DFT results

[r2SCAN meta-GGA] low-density amorphous InGaZnO4 (4.75 g/cm³), Zn atom (bonded to 3 O; 2.60 Å from the defect) at interstitial H (charge -1; as a hydroxyl; nearest metals In at 2.5 Å, Zn at 2.6 Å, In at 2.8 Å, Zn at 2.8 Å and Zn at 2.8 Å) (remark: not checked against measurements; a learned potential made the glass; metals trap two of the electrons, and in HSE06 such forms are almost never as stable as charge +1; includes a lasting rearrangement of the glass; without the cell's charged background, about 0.2 eV higher per unit of positive charge; with the core hole its sign may differ): Zn 1s binding energy shift in the initial-state approximation, relative to the Zn mean in the pristine film = 0.28 eV, initial-state Zn 1s core-level binding energy shift relative to the same atom in the defect-free structure = -0.54 eV